Calculated properties

Q: What does r2SCAN+D4 give for Cd(OH)F [R3m]?
A: The calculated energy band gap is 2.76 eV.

Task: estimate the DFT-HSE06 result for KGdO₂ [R3̄m].
Answer: formation energy from the elements -2.73 eV atom⁻¹

Q: What does DFT-r2SCAN give for LaTaON₂ [Pna2₁]?
A: The formation energy from the elements is -2.24 eV atom⁻¹.

Q: What does DFT-r2SCAN give for the (111) surface of TaNiAs [Pnma] (spin-unpolarized)?
A: The surface energy per unit area is 1.43 J/m².